First-principles data

crystal, symmetry, system, theory, remark, surface energy [J/m^2], measured
rock-salt AgCl, Fm-3m, "(001) surface, 21.8 Å film", PET-MAD-S 1.6 (machine-learned potential), -, 0.20, -
CoPd, "C2/m, no. 12", "(001) surface plane, film 8.7 angstroms in thickness", MACE-MPA-0 (machine-learned potential), -, 1.71, -
Ga3As2P, I-4m2, "(100) surface, 8.0 Å film", GGA-PBE, -, 0.61, -
rutile osmium(IV) oxide, -, "(100) surface plane, film 6.7 angstroms in thickness", GGA-PBEsol, -, 2.05, -
HfZr2N3, "P-3m1, no. 164", "(10-10) surface plane, film 5.5 angstroms in thickness", MACE-MPA-0 (machine-learned potential), -, 2.32, -
BaTlSiH, P3m1, "(11-20) surface, 4.5 Å film", DFT-LDA, doubtful: it includes the strain energy of another functional's geometry, 0.85, -
monoclinic HfO2, P21/c, "(001) surface, 7.8 Å film", GGA-PBEsol, "doubtful: the cells may differ in a second way, such as a distortion that only some of them made, so their differences needn't come from the stated change", 1.61, -
Mg2SSe, "R3m, no. 160", "(11-20) surface plane, film 6.1 angstroms in thickness", GGA-PBE, doubtful: it includes the strain energy of another functional's geometry, 0.56, -
ZrTiSi2, "Pmn2_1, no. 31", "(100) surface plane, film 7.5 angstroms in thickness", GGA-PBE, -, 1.82, -
orthorhombic palladium monosilicide, -, "(100) surface plane, film 8.3 angstroms in thickness", GGA-PBEsol, -, 1.81, -
TaV, "Cmmm, no. 65", "(100) surface plane, film 9.6 angstroms in thickness", GGA-PBEsol, doubtful: it includes the strain energy of another functional's geometry, 2.61, -
InGa2AlSb4, "R3m, no. 160", "(11-20) surface plane, film 4.4 angstroms in thickness", GGA-PBEsol, -, 0.44, -
PdSn, Pnma, "(001) surface, 12.6 Å film", GGA-PBEsol, -, 1.18, -
CdHg2Zn3Se6, "Cm, no. 8", "(010) surface plane, film 6.3 angstroms in thickness", PBE+D3(BJ)+U, doubtful: it includes the strain energy of another functional's geometry, 0.40, -
E-phase TiNiSi, -, "(001) surface plane, film 14.1 angstroms in thickness", GGA-PBE, -, 2.61, -
TiNbCN, "R3m, no. 160", "(11-20) surface plane, film 6.1 angstroms in thickness", r2SCAN meta-GGA, -, 3.07, -
titanium monosilicide, "Cmmm, no. 65", "(010) surface plane, film 10.5 angstroms in thickness", revPBE, doubtful: it includes the strain energy of another functional's geometry, 1.00, -
gold, "Fm-3m, no. 225", "(311) surface plane, film 12.5 angstroms in thickness", GGA-PBE, -, 0.89, Au (Fm-3m): mean surface energy = 1.39 J/m² (at melting point)
AgAl, R-3m, "(10-11) surface, 5.1 Å film", r2SCAN meta-GGA, doubtful: it includes the strain energy of another functional's geometry, 0.90, -
LaAgO2, "P6_3/mmc, no. 194", "(11-20) surface plane, film 3.8 angstroms in thickness", GGA-PBE, -, 0.55, -
aluminum(III) oxide, "R-3, no. 148", "(11-20) surface plane, film 9.6 angstroms in thickness", rSCAN, doubtful: it includes the strain energy of another functional's geometry, 1.99, Al2O3 (phase not stated): mean surface energy = 0.905 J/m² (face)
La2Al2I, "P6_3/mmc, no. 194", "(11-20) surface plane, film 6.5 angstroms in thickness", GGA-PBEsol, -, 0.97, -
Au4Cu, C2/m, "(001) surface, 5.8 Å film", GGA-PBEsol, doubtful: it includes the strain energy of another functional's geometry, 1.12, Cu0.2Au0.8 (alloy): mean surface energy = 1.14 J/m² (1123 K)
RuAl2, "I4/mmm, no. 139", "(100) surface plane, film 4.7 angstroms in thickness", GGA-PBEsol, doubtful: it includes the strain energy of another functional's geometry, 2.75, -
MgSn2O3, "P2_1/m, no. 11", "(010) surface plane, film 8.0 angstroms in thickness", MACE-MPA-0 (machine-learned potential), -, 0.52, -
PtPdGe2, "Pmc2_1, no. 26", "(010) surface plane, film 18.4 angstroms in thickness", PET-OMat-S (machine-learned potential), -, 1.35, -
CdMnTe2, "R3m, no. 160", "(11-20) surface plane, film 4.6 angstroms in thickness", GGA-PBE, not the ground state, 0.22, -
dimagnesium silicate, "Pbam, no. 55", "(010) surface plane, film 8.8 angstroms in thickness", MACE-MPA-0 (machine-learned potential), -, 1.42, -
BaMg2N2, P2/m, "(110) surface, 8.0 Å film", GGA-PBE, -, 0.17, -
manganese bismuthide, "P6_3/mmc, no. 194", "(10-10) surface plane, film 3.7 angstroms in thickness", GGA-PBEsol, -, 0.77, -
AlGa2N3, "Imm2, no. 44", "(100) surface plane, film 9.5 angstroms in thickness", GGA-PBE, doubtful: it includes the strain energy of another functional's geometry, 2.04, -
4H-copper, -, "(0001) surface plane, film 14.5 angstroms in thickness", GGA-PBE, doubtful: it includes the strain energy of another functional's geometry, 1.29, Cu (Fm-3m): mean surface energy = 1.78 J/m²